Computed values

GGA-PBEsol predicts that niobium mononitride (Fm-3m, #225) (in tension along [111], other stresses relaxed) (remark: in r2SCAN the structure is unstable, or nearly so, even before it's strained) has a σ_true at 57.5% tensile strain of 100.5 GPa and a σ_true at 60% tensile strain of 98.4 GPa.

GGA-PBEsol predicts that BaCd (Pm-3m) (r2SCAN structure) has a mean Fermi velocity vF of 6.54 ×10⁵ m/s.

TASK on r²SCAN+rVV10 geometries gives a polar tetragonal (P4mm) PbTiO3(001) slab between the (001) faces of two short-circuited silver electrodes (17 cation planes thick, ending in PbO, fcc Ag strained to fit the film, abrupt single-domain model) (remark: the same calculation in HSE06 missed its lab check; the electrode is strained by up to 5.0%; sensitive to the k-mesh; a band edge is near the Fermi level in r2SCAN+rVV10, so carriers may spill into the film) an electron Schottky barrier height with polarization pointing away from the interface of 1.82 eV, an electron Schottky barrier height with polarization pointing toward the interface of 0.11 eV, a hole Schottky barrier height with polarization pointing away from the interface of 0.66 eV and a hole barrier Φh at the interface with positive bound polarization charge of 2.37 eV.

r²SCAN ΔSCF on r²SCAN+rVV10 geometries predicts that an O atom (in C6H15O3Si; bonded to C and Si; one of 2 alike) of the adsorbed product of the step O-H* + Si(OEt)4 → O-Si(OEt)3* + EtOH on amorphous SiO2 with 4.1 OH per nm² (coverage 0.69 per nm²) (remark: not checked against measurements; one small patch, and a learned potential made the glass; the surface is metastable, as it has a lower form; the product may have lower forms) has an O 1s core-level shift relative to O bonded to C and Si in gas-phase TEOS of 0.19 eV, an initial-state part of the O 1s shift (relative to O bonded to C and Si in gaseous Si(OEt)4) of 0.73 eV and a final-state (screening) part of the O 1s shift (relative to O bonded to C and Si in gaseous Si(OEt)4) of -0.54 eV.

ωB97M-V without VV10//ωB97X-D3(BJ) predicts that gaseous Ir(acac) (name: (acetylacetonato)iridium) has a net dipole moment of 2.39 D.

HSE gives the point defect Si_Hf in hafnium zirconate (Pc, #7) (an ordered alloy, in its lowest form at each charge) (remark: the supercell may bias an open shell's anisotropy; not checked against measurements) a (0/-1) charge transition level above the VBM at -1.5% hydrostatic volume change of 4.849 eV, a (0/-1) charge transition level above the VBM at +1.5% hydrostatic volume change of 4.991 eV, a (0/-1) charge transition level above the VBM at -2% biaxial strain in the (001) plane of 4.759 eV, a (0/-1) charge transition level above the VBM at +2% biaxial strain in the (001) plane of 5.058 eV, a (0/-1) charge transition level above the VBM at -1% strain under uniaxial stress along [100] of 4.856 eV and a (0/-1) charge transition level above the VBM at +1% strain under uniaxial stress along [100] of 4.991 eV.

ωB97M-V//ωB97X-D3(BJ) predicts that gaseous Zr(OEt)4 (name: tetraethoxozirconium) has a cation relaxation energy (E_relaxed − E_neutral geometry) of -0.70 eV.

rev-vdW-DF2//r²SCAN+rVV10 predicts that an inhibitor layer of acetic acid (bound by AcOH → C2H3O2* + ½ H2) on Ru(0001) (clean surface) (1.57 nm² cell) (remark: r2SCAN+rVV10 missed its lab check on layers' densities and losses) has an incremental reaction energy per molecule from 0 to 0.6 molecules per nm² of -1.35 eV, an incremental reaction energy per molecule from 0.6 to 1.3 molecules per nm² of -1.42 eV, an incremental reaction energy per molecule from 1.3 to 2.5 molecules per nm² of -1.49 eV, an incremental reaction energy per molecule from 2.5 to 3.2 molecules per nm² of -1.43 eV, an incremental reaction energy per molecule from 3.2 to 4.4 molecules per nm² of -1.50 eV and an incremental reaction energy per molecule from 4.4 to 5.1 molecules per nm² of -1.50 eV.